DFT results

Compound, Case, Functional, Result
second Si–N cleavage intermediate of SiF₃-N(SiH₃)₂ (SiN_x cluster model) in aqueous medium with HF as the attacking reagent, "4 further explicit waters, etchant at 1 mol/L, associative path; at this point: adduct", B3LYP-D4/C-PCM, silicon–nitrogen separation along the bond to the leaving group 1.952 Å
first transition state in the aqueous cleavage of the Si-N bond of SiF2-NH in the ring SiF2NH(SiH2NH)3 (a cluster model of silicon nitride) by water, "3 further explicit waters, in pure water, associative path; at this point: Si-O forms", B3LYP-D4/C-PCM, silicon–nitrogen separation along the bond to the leaving group 1.706 Å; absolute value of the imaginary frequency 87 1/cm; incipient Si–O bond length 2.445 Å; entering group–reaction centre–leaving group angle 84 °
first transition state in the aqueous cleavage of the Si-N bond of Si(NHSiH3)2F-NHSiH3 (a cluster model of silicon nitride) by acetic acid, "3 further explicit waters, etchant at 1 mol/L, associative path; at this point: Si-O forms", B3LYP-D4/C-PCM, silicon–nitrogen separation along the bond to the leaving group 1.811 Å; absolute value of the imaginary frequency 58 1/cm; incipient Si–O bond length 2.642 Å; entering group–reaction centre–leaving group angle 78 °
fifth transition state in the aqueous cleavage of the Si-N bond of SiF2-NH in the ring SiF2NH(SiH2NH)2 (a cluster model of silicon nitride) by water (helped by H3PO4), "3 further explicit waters, etchant at 1 mol/L, associative path; at this point: Si-O breaks and 3 H transfers", B3LYP-D4/C-PCM, silicon–nitrogen separation along the bond to the leaving group 1.882 Å; absolute value of the imaginary frequency 51 1/cm
fifth transition state in the aqueous cleavage of the Si-N bond of Si(CH3)(NH2)2-NHSiH3 (a cluster model of SiCN) by two HF, "3 further explicit waters, etchant at 1 mol/L, its parts already together, associative path; at this point: H transfer", B3LYP-D4/C-PCM, silicon–nitrogen separation along the bond to the leaving group 2.040 Å; absolute value of the imaginary frequency 849 1/cm
aqueous species Si(SiH₃)₃–NHSiH₃, "starting species, no attack yet on the dash-marked bond", B3LYP-D4/C-PCM, silicon–nitrogen separation along the bond to the leaving group 1.745 Å
second TS of Si-N bond scission by H₃PO₄ in aqueous solution (SiF₃-N(SiH₃)₂ cluster model of silicon nitride), "1 further explicit water, etchant at 1 mol/L, associative path; at this point: H transfer", B3LYP-D4/C-PCM, silicon–nitrogen separation along the bond to the leaving group 1.801 Å; absolute value of the imaginary frequency 1011 1/cm
fifth transition state in the aqueous cleavage of the Si-N bond of Si(NH2)F2-N(SiH3)2 (a cluster model of silicon nitride) by HO2⁻ (keeping its O-O bond), "3 further explicit waters, etchant at 1 mol/L, associative path; at this point: H transfer", B3LYP-D4/C-PCM, silicon–nitrogen separation along the bond to the leaving group 1.950 Å; absolute value of the imaginary frequency 546 1/cm
second transition state of the Si-N bond-breaking wet-etch reaction of SiF₃-N(SiH₃)₂ (SiN_x cluster model) with aqueous HF₂⁻, "6 further explicit waters, etchant at 1 mol/L, associative path; at this point: Si-F forms and H transfer", B3LYP-D4/C-PCM, silicon–nitrogen separation along the bond to the leaving group 1.750 Å; absolute value of the imaginary frequency 104 1/cm; incipient Si–F bond length 2.575 Å; entering group–reaction centre–leaving group angle 179 °
the first intermediate in the aqueous cleavage of the Si-N bond of Si(NH2)2(OH)-NHSiH3 (a cluster model of silicon nitride) by H3PO4, "4 further explicit waters, etchant at 1 mol/L, associative path; at this point: adduct", B3LYP-D4/C-PCM, silicon–nitrogen separation along the bond to the leaving group 1.728 Å
"TS3 for water cleavage of the Si–N bond in SiF₃–NHSi(NH₂)₃, a silicon nitride cluster model, in aqueous solution", "3 further explicit waters, in pure water, associative path; at this point: H transfer", B3LYP-D4/C-PCM, silicon–nitrogen separation along the bond to the leaving group 1.788 Å; absolute value of the imaginary frequency 844 1/cm
"TS3 (SiF₃-NHBH₂ + H₃PO₄, Si–N cleavage path, SiBN cluster model, aq.)", "3 further explicit waters, etchant at 1 mol/L, associative path; at this point: Si-N breaks", B3LYP-D4/C-PCM, silicon–nitrogen separation along the bond to the leaving group 2.336 Å; absolute value of the imaginary frequency 187 1/cm
first transition state for cleavage of the Si-N bond in the silicon nitride cluster model Si(NH₂)F₂-N(SiH₃)₂ by aqueous H₂F₃⁻, "3 further explicit waters, etchant at 1 mol/L, associative path; at this point: Si-F forms and H transfer", B3LYP-D4/C-PCM, silicon–nitrogen separation along the bond to the leaving group 1.705 Å; absolute value of the imaginary frequency 120 1/cm; incipient Si–F bond length 2.561 Å; entering group–reaction centre–leaving group angle 80 °
silicon nitride cluster model Si(OH)F₂-NHSiH₃ in the second intermediate state of its Si–N bond-breaking reaction with aqueous H₂PO₄⁻, "3 further explicit waters, etchant at 1 mol/L, associative path; at this point: adduct", B3LYP-D4/C-PCM, silicon–nitrogen separation along the bond to the leaving group 1.956 Å
intermediate in the aqueous cleavage of the Si-N bond of Si(NHSiH3)(OH)2-NHSiH3 (a cluster model of silicon nitride) by HF with H3PO4, "3 further explicit waters, etchant at 1 mol/L, its parts already together, associative path; at this point: adduct", B3LYP-D4/C-PCM, silicon–nitrogen separation along the bond to the leaving group 2.015 Å; Si-F bond length (entering group) 1.705 Å; angle between the newly bound group and the leaving group at the reaction center 175 °
second transition state of the Si-N bond-breaking wet-etch reaction of Si(NH₂)₂(OH)-NHSiH₃ (SiN_x cluster model) with aqueous OH⁻, "6 further explicit waters, etchant at 1 mol/L, associative path; at this point: H transfer", B3LYP-D4/C-PCM, silicon–nitrogen separation along the bond to the leaving group 1.769 Å; absolute value of the imaginary frequency 788 1/cm